crystal, functional, shortest adsorbate-to-substrate H–Zr bond distance [Å], H–H bond length in the adsorbate [Å]
H2 adsorbed on Si-terminated ZrSi2(021) (axes c < a < b), rev-vdW-DF2, 2.17, 0.80